DFT results

- Be4Se3S (P-43m): PBEsol density 3.907 g/cm³, mean distance to the nearest neighbour 2.160 Å, lattice constant a 5.061 Å, mean distance from Se to its 4 nearest neighbours 2.213 Å, mean distance from S to its 4 nearest neighbours 2.129 Å
- SnPb3 (P3m1): LDA density 8.148 g/cm³, mean distance to the nearest neighbour 2.892 Å, lattice constant a 4.724 Å, lattice constant c 7.807 Å, mean distance from Pb to its 4 nearest neighbours 2.912 Å
- Ga2Al2PNSb2 (P2): PBEsol density 4.764 g/cm³, mean distance to the nearest neighbour 2.206 Å, lattice constant a 5.484 Å, lattice constant b 5.386 Å, lattice constant c 5.687 Å, β of the conventional cell 90.97 °
- Na2LiCu3Cl6 (P31m): PBE density 2.756 g/cm³, mean distance to the nearest neighbour 2.396 Å, lattice constant a 6.941 Å, lattice constant c 6.590 Å, mean distance from Li to its 4 nearest neighbours 2.352 Å, mean distance from Na to its 4 nearest neighbours 2.635 Å
- Fe2Co6PdPtNi6 (I-42m): PBEsol density 10.46 g/cm³, mean distance to the nearest neighbour 2.465 Å, lattice constant a 5.015 Å, lattice constant c 14.12 Å, mean distance from Pt to its 12 nearest neighbours 2.535 Å, mean distance from Pd to its 12 nearest neighbours 2.537 Å
- Pb3SnTe3S (P4/mmm): PBE density 7.237 g/cm³, mean distance to the nearest neighbour 3.103 Å, lattice constant a 4.550 Å, lattice constant c 12.80 Å, mean distance from S to its 6 nearest neighbours 3.142 Å, mean distance from Te to its 6 nearest neighbours 3.236 Å
- PbRuO3 (I4/mcm): PBEsol density 9.810 g/cm³, mean distance to the nearest neighbour 2.094 Å, lattice constant a 5.507 Å, lattice constant c 7.953 Å, mean distance from Pb to its 12 nearest neighbours 2.784 Å
- NbC (I4/mmm): PBEsol density 7.919 g/cm³, mean distance to the nearest neighbour 2.223 Å, mean distance from Nb to its 6 nearest neighbours 2.224 Å; vs measured: NbC (Fm-3m): density = 7.78 g/cm³ (theoretical density)